Calculated properties

| Crystal | Symmetry | Case | Theory | Result |
|---|---|---|---|---|
| MgLa2FeO6 | R-3 | neutral O interstitial, 40-atom cell, from the pure elements | GGA-PBEsol | E$_{f}$ 1.82 eV |
| IrFeV$_{6}$ | Pm$\bar{3}$ | neutral antisite Ir on the Fe sublattice (Ir$_{\mathrm{Fe}}$), supercell size: 32 atoms, reference: pure elements | PET-OMat-S (machine-learned potential) | E$_{f}$ -1.35 eV |
| SrPt2InSb | P21/m | - | rev-vdW-DF2 | calculated band-gap energy 0.00 eV |
| MoPt3 | Pmmm | (110) surface, 9.0 Å film | MS-B86bl | DOS near E$_{F}$ (about ±0.2 eV) 0.906 states/eV per atom |
| HfZrTa2Si2 | I4mm | (100) surface, 3.8 Å film | r²SCAN | ⟨d$_{NN}$⟩ 2.625 angstrom; slab thickness between the outermost nuclei 1.987 angstrom; minimum atomic pair distance r$_{min}$ 2.607 angstrom |
| AlNi$_{4}$ (001) | Imma | 11.9 Å thin film | r²SCAN | DOS near E$_{F}$ (about ±0.2 eV) 0.718 states/eV per atom; spin polarisation near the Fermi level -44.41 %; maximum spin magnetic moment on a single atom 0.564 Bohr magnetons |
| AsP | R-3m | sheet, 3 layers | BEEF-vdW | DOS near E$_{F}$ (about ±0.2 eV) 0.141 states/eV per atom |
| Ca2YCu2 | P4/mbm | neutral O interstitial, 30-atom cell, from the pure elements | r2SCAN+D3(BJ)-ATM | E$_{f}$ -6.28 eV |
| CdK$_{2}$GeSe$_{3}$S | Cm | - | SCAN | electron effective mass 0.53 m₀ |
| InSc$_{2}$N$_{3}$ | I4/mmm | - | evGW0@r2SCAN | calculated band-gap energy 1.52 eV |
| NiCoMoSi$_{3}$ | Pm | - | SCAN | DOS near E$_{F}$ (about ±0.4 eV) 0.487 states/eV per atom |
| Ga$_{3}$InSe$_{3}$S | Pm | two-dimensional structure, 1-layer | rVV10 | calculated band-gap energy 1.50 eV |